Simulation summary

OH-terminated amorphous Al2O3 (7.2 OH nm⁻²), Ti atom (bonded to 4 O, and to O of the surface) of intact adsorbed Ti(OMe)4, 0.90 nm⁻² coverage by PBEsol ΔSCF on r2SCAN+rVV10 geometries (remark: not checked against measurements; one small patch, and a learned potential made the glass; the surface is metastable, as it has a lower form; less sure, as electrons probably drifted into a level that the hole pulls down; less sure for a transition metal in a compound) => core-level Ti 2p3/2 binding-energy shift (relative to Ti bonded to 4 O in gaseous Ti(OMe)4) 0.29 eV